First-principles data

compound  symmetry  case  method  result
Ag2Nb3S6Te  #38  -3% equibiaxial strain in (001)  PET-OMAD-S (machine-learned potential)  total energy per atom referenced to zero strain 22.24 meV atom⁻¹; average in-plane stress (tensile positive) -6.559 GPa
AuNaSe  #194  -  PET-MAD-S 1.6 (machine-learned potential)  cell volume per atom 23.0 Å3/atom